First-principles data

| crystal | symmetry | case | theory | result | observed |
|---|---|---|---|---|---|
| Ra$_{9}$Pr$_{4}$W$_{11}$O$_{48}$ | P-4 | - | r2SCAN | volume per atom 17.0 Å³/atom | - |
| Cs$_{2}$HgSnS$_{4}$ | Fddd | - | r2SCAN+rVV10 | density ρ 4.45 g/cm3; formation energy ΔE$_{cp}$ relative to the most competing phases 56 meV/atom; energy of cohesion 3.13 eV/atom | - |
| Heusler Rh2CuSn | Fm-3m | - | r2SCAN | density ρ 11.06 g/cm3; formation energy ΔE$_{cp}$ relative to the most competing phases -88 meV/atom; energy of cohesion 4.88 eV/atom; density of states at the Fermi level 0.39 per eV per atom | - |
| CaEu$_{3}$Sb$_{3}$Te | Pm-3m | - | r2SCAN | volume per atom 33.8 Å³/atom | - |
| L12 LuPt$_{3}$ | Pm-3m | spin-paired calculation | r2SCAN | ΔE$_{f}$ -1.12 eV/atom | - |
| Ta$_{11}$W$_{3}$Pt$_{2}$Se$_{2}$ | P4mm | compare: mixture | RPBE | V$_{RPBE}$ 19.56 Å³/atom; formation energy computed using the RPBE functional -0.307 eV/atom | - |
| rhenium monoxide (ReO) | Pm-3m | - | PBE | total magnetic moment per atom 0.00 μB per atom | - |
| Ba$_{2}$PdCu$_{3}$ | P6/mmm | - | r2SCAN | calculated energy band gap 0.00 eV | - |
| 6R-lead iodide | R-3m | - | r2SCAN+rVV10 | density ρ 5.99 g/cm3; formation energy ΔE$_{cp}$ relative to the most competing phases -731 meV/atom; energy of cohesion 2.73 eV/atom | PbI2 (P-3m1): density 6.2 g/cm³ (300 K), cohesive energy 140.5 kcal/mol (298 K) |
| Hg3AsTe4Cl | P63mc | - | r2SCAN+rVV10 | density ρ 7.16 g/cm3; energy of cohesion 2.09 eV/atom | - |
| CaCoOsSi$_{2}$ | I-4m2 | - | r2SCAN | shear modulus 78.8 GPa; elastic modulus 197 GPa | - |
| Tl$_{2}$CuMoF$_{6}$ | Fm-3m | - | HSE06 | total magnetic moment per atom 0.00 μB per atom | - |